Task: estimate the LAK on r2SCAN geometries result for an O atom (bonded to 1 In, 1 Ga and 1 Zn; 2.84 Å from the defect) at interstitial H (charge -1; as H on metal; nearest metals In at 1.8 Å, In at 2.0 Å, Ga at 2.7 Å, Zn at 2.7 Å and Zn at 3.0 Å) in InGaZnO₄ in the amorphous phase (remark: such values missed their lab check; a learned potential made the glass; usually not the lowest form at this charge; includes a lasting rearrangement of the glass).
Answer: ¹⁷O C_Q 4.37 MHz

Q: What does r2SCAN+rVV10 give for the band of the Si-O stretch of O bonded to Ru and Si (one mode per cell) at the reacting site after the step O-H* + Ru(EtCp)(dmpd) → O-Ru(EtCp)* + Hdmpd (dmpd = 2,4-dimethylpentadienyl) on α-cristobalite SiO₂(101) surface with 4.9 single silanol groups per nm² (lateral cell size 1.6 nm²) (remark: not checked against measurements; the product may have lower forms)?
A: The IR intensity per cell from the dynamic dipole normal to the surface is 200 km/mol.

Task: estimate the r2SCAN + a Boltzmann size-effect model result for Pd₂MgCa₂ [Immm, no. 71] ((101) surface orientation, in-plane transport direction orthogonal to [11-1], no grain boundaries, purely diffuse surface scattering) (remark: not checked against measurements; its bulk resistivity comes from a calculation that missed its lab check).
Answer: thin-film resistivity at 295 K and 5 nm thickness 20.3 uOhm cm, thin-film resistivity at 295 K and 10 nm thickness 14.3 uOhm cm and thin-film resistivity at 295 K and 20 nm thickness 10.9 uOhm cm

Task: estimate the rev-vdW-DF2 on r2SCAN+rVV10 geometries result for one Cr atom on free-standing pristine hexagonal bilayer SiO2 (remark: not checked against measurements).
Answer: permeation barrier across the sheet, referenced to the landing site 0.62 eV